At the r2SCAN meta-GGA level, hexagonal HfTe (space group P6₃/mmc) shows a density of electronic states g(E) within roughly 0.2 eV on either side of the Fermi level of 0.317 states/eV per atom. According to HSE06 hybrid DFT, Ca2SnPbAsP (space group P4mm) (+3% biaxial strain in the (001) plane, other dimensions held) has a density of electronic states g(E) within roughly 0.2 eV on either side of the Fermi level of 0.223 states/eV per atom, a total energy per atom referenced to zero strain of 17.91 meV atom⁻¹ and a mean in-plane stress (negative in compression) of 3.186 GPa. At the DFT (PBEsol) level, Ag5Sn (space group Amm2) shows a density of electronic states g(E) within roughly 0.2 eV on either side of the Fermi level of 0.269 states/eV per atom. At the r2SCAN meta-GGA level, orthorhombic V₃NbMn₄ (space group Pmmm) shows a density of electronic states g(E) within roughly 0.2 eV on either side of the Fermi level of 0.294 states/eV per atom. At the EV93 level, cubic CmO₂ (space group Fm-3m) (-1.5% equibiaxial strain in (111), other strain components zero) (remark: doubtful) shows a density of electronic states g(E) within roughly 0.2 eV on either side of the Fermi level of 0.656 states/eV per atom, a mean Fermi speed of 1.948 10⁵ m/s and an electron spin polarization in an energy window around E_F of 100 %. At the DFT (PBEsol) level, V5Pd (space group C2/m) (-2.25% biaxial strain in the (001) plane) shows a density of electronic states g(E) within roughly 0.2 eV on either side of the Fermi level of 0.868 states/eV per atom, a total energy per atom referenced to zero strain of 13.67 meV atom⁻¹ and a mean in-plane stress (negative in compression) of -7.470 GPa. At the r2SCAN meta-GGA level, tetragonal Ni₅Co₂Sn (space group I4/mmm) (at 2.5 GPa) shows a density of electronic states g(E) within roughly 0.2 eV on either side of the Fermi level of 0.775 states/eV per atom, an electron spin polarization in an energy window around E_F of -55.45 % and a largest atomic spin magnetic moment of 2.023 μB. At the DFT (PBEsol) level, orthorhombic MgCd₃Se₃Te (space group Pmm2) (+1% equibiaxial strain in (001), other strain components zero) shows a density of electronic states g(E) within roughly 0.2 eV on either side of the Fermi level of 0.220 states/eV per atom, a total energy per atom referenced to zero strain of 1.810 meV atom⁻¹ and a mean in-plane stress (negative in compression) of 1.434 GPa.